At the HSE06+D3(BJ) level, Al2Ge in P63/mmc shows a frequency of the lowest Γ-point optical mode (negative values denote imaginary frequencies) of 42.70 cm-1.